DFT results

crystal & space group & method & lowest q = 0 optical phonon frequency ν$_{opt}$ (minus sign if imaginary) [cm⁻¹] \\
\hline
ordered Hg$_{0.25}$Zn$_{0.75}$S$_{0.75}$Se$_{0.25}$ & P3m1 & PBE & 23.21 \\
ordered Mg$_{1.5}$Zn$_{0.5}$SiO$_{4}$ & R$\bar{3}$m & PBE & 130.9 \\
NbO$_{6}$SnSr$_{2}$ & P4/mmm & MACE-MPA-0 (machine-learned potential) & -140.6 \\
ZnSiN$_{2}$ (zinc silicon nitride) & R3m & PBE & 164.4 \\